Compound, Space group, Case, Functional, Remark, Result
4H-SiC, P63mc, "Si on C's site next to a vacancy of C, 4H polytype, charge +1, spin 1/2, on the quasi-cubic site of C and the quasi-cubic site of C, about C1 symmetry, nucleus: Si with 3 C at 1.85 to 1.89 Å, 3.2 Å from the atom with the most spin", HSE06, the isotropic part lacks core polarization, smallest-magnitude principal value of the ²⁹Si hyperfine tensor -66.3 MHz; middle principal silicon-29 HFC value by magnitude -68.6 MHz; ²⁹Si A-tensor eigenvalue of greatest magnitude -123 MHz
gaseous Ge(NH2)4, -, name: tetraaminogermane, B2GP-PLYP-D3(BJ)//ωB97X-D3(BJ), not checked against measurements, vertical IP 9.07 eV; adiabatic IP 8.53 eV
gas-phase dissociative ionization e⁻ + NHiPr → iPr + NH⁺ + 2 e⁻, -, parent molecule: isopropylaminyl radical, ωB97M-V//ωB97X-D3(BJ), not checked against measurements; a ground state's spin is unsure, thermodynamic threshold (T = 0 K) 16.76 eV
Al(N(CH3)2)(CH3)2* on Al-terminated γ-TiAl(110), -, -, r²SCAN+rVV10//rev-vdW-DF2, "the same calculation in rev-vdW-DF2 missed its lab check on binding energies; some starts fell apart, so it may be short-lived; the slab's lower magnetic state isn't used", "adsorption Gibbs free energy ΔG_ads(T, p) at T = 200 °C and p = 10 Pa, harmonic approximation -0.44 eV; adsorption Gibbs free energy ΔG_ads(T, p) at T = 300 °C and p = 10 Pa, harmonic approximation -0.13 eV; adsorption Gibbs free energy ΔG_ads(T, p) at T = 400 °C and p = 10 Pa, harmonic approximation 0.18 eV"
wurtzite GaN, P63mc, "vacancy of Ga, charge -2, spin 1/2, about Cs symmetry, nucleus: Ga with 4 N at 1.92 to 1.95 Å, 1.93 Å from the atom with the most spin", r²SCAN on HSE06 geometries, -, e²qQ/h for ⁶⁹Ga -14.0 MHz; atomic spin population (Voronoi partitioning) -0.004 electrons
gas-phase dissociative electron attachment e⁻ + Al(CH2tBu)Cl2 → AlCl2⁻ + CH2tBu, -, -, ωB97M-V//ωB97X-D3(BJ), not checked against measurements, thermodynamic threshold (T = 0 K) 1.12 eV
Y5Pd2In4, "Pbam, orthorhombic", "relaxed using the r2SCAN functional, c the shortest axis and b the longest", LAK + Boltzmann transport with a constant mean free path, the same calculation in r2SCAN missed its lab check; so anisotropic that a polycrystal's value can lie far from the mean, apparent carrier density 1/(e·abs(⟨RH⟩)) at 295 K 2.18 ×10²² cm⁻³; Hall mobility at 295 K normalized to a 1 nm mean free path 1.18 cm²/(V s)
a-HfO2 (6.7 OH/nm²), -, "(cyclopentadienyl)tris(dimethylamido)hafnium adsorbed on a full inhibitor layer of butanoic acid (bound by nPrCOOH + OH* → C4H7O2* + H2O; 5.0 per nm²), supercell area 1.19 nm², p_gas = 10 Pa", transition-state theory on rev-vdW-DF2//r²SCAN+rVV10, not checked against measurements; one patch of a glass that a learned potential made; with estimated vibrations, "lg θeq for molecular adsorption at 250 °C, with no reactions considered -9.9"